Simulation summary

compound  case  functional  remark  mean initial-state In 1s binding-energy shift (of the 3 bonded to 5 O, relative to the mean of all) [eV]  mean initial-state In 1s binding-energy shift (of the 19 bonded to 6 O, relative to the mean of all) [eV]
amorphous InGaZnO_x (In/Ga/Zn molar ratio 2/3/1)  24 In atoms, defect-free, melt-quenched sample 3  r2SCAN  not checked against measurements; a learned potential made the glass  0.00  -0.02